DFT results

## Pd4Te3Se5 (P3m1, trigonal)
r²SCAN results
electronic DOS in a window of about ±0.4 eV centered on the Fermi energy: 0.408 states/eV per atom
maximum zone-centre vibrational frequency of the computational cell: 208.7 cm-1
alloy formation enthalpy from the P-3m1 parent compounds PdTe2 and PdSe2: 2.139 meV/atom